MACE-MPA-0 (machine-learned potential) gives the (10-10) facet of tantalum vanadium carbide (Ta2VC3) (P-3m1) (10.8 Å thick film) a surface energy of 2.7 J/m².
revPBE gives the (11-20) facet of CuPt-type Ga2AsSb (8.3 Å thick film) (remark: doubtful: it includes the strain energy of another functional's geometry) a surface energy of 0.4 J/m².